Calculated properties

1. the reaction SiI4* → SiI3* + I* on Si-terminated NbSi2(10-12): harmonic transition-state theory on RPBE//rev-vdW-DF2 (remark: it probably has a faster way to split) 300 °C reverse rate constant per site at unit coverages, log10(k/s⁻¹) -1.2, log₁₀ of the surface reaction probability per collision from the gas phase at 300 °C -9.1